[EV93] ZnCuAgSiTe4 in I-4, no. 82: directionally averaged hole effective mass (harmonic mean) = 0.197 m_0
[rVV10] AgBS2 in C2/c, no. 15, -3% biaxial strain in the (001) plane (remark: without LO-TO splitting): highest phonon wavenumber at q = 0 (without LO–TO splitting) = 782 cm^-1
[DFT (LDA)] La3SbBiAs in C2/c: calculated band gap = 0.00 eV
[r2SCAN+D3(BJ)-ATM] B2AsN in P-4m2, +0.5% biaxial strain in the (001) plane: elastic strain energy = 0.674 meV per atom, mean in-plane stress σ∥ (positive = tensile) = 2.249 GPa
[SevenNet-l3i5 (machine-learned potential)] Ta2WIr in Fm-3m: Hill shear modulus = 41.84 GPa, VRH-averaged elastic modulus E = 119.4 GPa, C11 = 286.3 GPa, C12 = 261.4 GPa, C44 = 88.38 GPa, νH = 0.426
[DD-RSH-CAM] CuScOSe in P4/nmm, no. 129, on the lattice of ScCuOS: calculated band gap = 2.76 eV
[DFT-HSE06] IrLiTe2 in P6_3/mmc, no. 194 (remark: doubtful): directionally averaged hole effective mass (harmonic mean) = 0.458 m_0
[r2SCAN+SOC] WMo in P21/m: mean density of states in a window of roughly ±0.4 eV centred on EF = 0.503 states/eV per atom